* CoNi (001) [C2/m], 11.3 Å slab: DFT-PBEsol net magnetization 1.18 μB/atom
* Co2Pt (110) [I4/mmm], 7.4 Å slab: DFT-r2SCAN net magnetization 1.47 μB/atom
* Ta2Fe3Co, (10-10)-cut slab, thickness ≈ 12 Å, indices referred to the ordered cell: DFT-r2SCAN net magnetization 1.37 μB/atom
* Np2Se5 [P4_2/nmc]: rVV10 (remark: doubtful: the k-mesh, or the interpolation on it, may be too coarse) net magnetization 0.91 μB/atom
* Co2Al3 (10-11) [R-3m], 4.7 Å slab: HSE12 net magnetization 0.60 μB/atom
* Fe3Co3NiPt [C2/m]: DFT-r2SCAN net magnetization 1.91 μB/atom
* Ta2TiO6 (001) [P4_2/mnm], 17.8 Å slab: DFT-r2SCAN net magnetization 0.11 μB/atom
* Fe2CuAl3, (110)-cut slab, ca. 8 Å thick, outermost copper exchanged for gold: DFT-r2SCAN net magnetization 0.36 μB/atom
* MnGaSn [I4/mmm]: PBEsol+SOC net magnetization 0.73 μB/atom
* FeRh3Al2 [P4/mmm]: DFT-HSE06 net magnetization 0.77 μB/atom
* Sr2IrO4 (distrontium iridium tetroxide) [I4/mmm]: DFT-HSE06 net magnetization 0.14 μB/atom; vs experimental value: Sr2IrO4 (K2NiF4 type): saturation moment per atom = 0.02 μB (in a saturating field, weak ferromagnetism of canted antiferromagnet, isothermal magnetisation)
* VAl12 (001) [Im-3], 7.5 Å slab: DFT-HSE06 net magnetization 0.13 μB/atom